Simulation summary

## sellaite (magnesium fluoride), Hf at the Mg position
DFT-r2SCAN results
remark: the spin is unsure
local moment on the Hf atom (charge -1, in its PAW sphere): 0.59 μB